{"compound": "ScGaAl2O6", "space_group": "Pm, no. 6", "method": "DFT-PBEsol", "mean distance from the Sc site to its first shell of neighbours [Å]": 2.037}
{"compound": "Sc2GaAlO6", "space_group": "Cm", "method": "DFT-PBEsol", "mean distance from the Sc site to its first shell of neighbours [Å]": 2.115}
{"compound": "ScBN2", "space_group": "Cm, no. 8", "method": "rev-vdW-DF2", "mean distance from the Sc site to its first shell of neighbours [Å]": 2.105}
{"compound": "InSc3O6", "space_group": "Cm, no. 8", "method": "DFT-PBEsol", "mean distance from the Sc site to its first shell of neighbours [Å]": 2.089}